Computed values

- tetragonal SrLa<sub>2</sub>Se<sub>2</sub>F<sub>4</sub> [I4/mmm], on the lattice of SrLa2S2F4: HSE06 calculated band gap E<sub>g</sub> 2.06 eV
- monoclinic RuFeP<sub>4</sub> [P2/m]: PBEsol calculated band gap E<sub>g</sub> 0.25 eV
- PdCu8 [I4/mmm], -1.2% uniaxial strain along [001]: MVS calculated band gap E<sub>g</sub> 0.00 eV
- TiPtTe4 [P2/m], at 1.5 GPa: LAK calculated band gap E<sub>g</sub> 0.00 eV
- triclinic C<sub>4</sub>H<sub>4</sub>GaI<sub>3</sub>N<sub>2</sub> [P-1], +0.8% biaxial strain in the (001) plane: rVV10 calculated band gap E<sub>g</sub> 2.09 eV
- double perovskite Ba<sub>2</sub>LuRuO<sub>6</sub>: vdW-DF-cx calculated band gap E<sub>g</sub> 0.00 eV
- triclinic Be<sub>2</sub>Ge<sub>2</sub>PSbAs<sub>2</sub> [P1], P1 order with 58% unlike pairs: N12-SX calculated band gap E<sub>g</sub> 0.46 eV
- monoclinic AgNiF<sub>4</sub> [P2<sub>1</sub>/c], spins parallel: HSE06 calculated band gap E<sub>g</sub> 0.00 eV
- orthorhombic Sc<sub>4</sub>Te<sub>3</sub>Se [Cmmm], +1.2% uniaxial strain along [100]: TASK calculated band gap E<sub>g</sub> 0.00 eV
- orthorhombic Mn<sub>3</sub>Sn<sub>2</sub> [Pnma], +5.4% shear strain between [100] and [010]: HSE06 calculated band gap E<sub>g</sub> 0.00 eV
- tetragonal ScPt<sub>5</sub>Sb [P4/mmm]: r2SCAN+D3(BJ) calculated band gap E<sub>g</sub> 0.00 eV
- tetragonal Sc<sub>2</sub>HfZr<sub>3</sub>Zn<sub>6</sub> [I4mm], +2% biaxial strain in the (001) plane, other dimensions held: HISS calculated band gap E<sub>g</sub> 0.00 eV
- BeAg2GeTe3S [P1]: r2SCANh calculated band gap E<sub>g</sub> 1.36 eV
- monoclinic GeSe<sub>2</sub> [P2<sub>1</sub>/c]: GW (G0W0@r2SCAN) calculated band gap E<sub>g</sub> 2.99 eV [lab value: GeSe2 (amorphous): optical gap 2.2 eV (optical absorption)]
- orthorhombic PbSiOSe<sub>2</sub> [P2<sub>1</sub>2<sub>1</sub>2<sub>1</sub>]: SOGGA calculated band gap E<sub>g</sub> 1.43 eV
- tetragonal Sc<sub>5</sub>Ag<sub>4</sub>In [P4/mmm]: TPSS calculated band gap E<sub>g</sub> 0.00 eV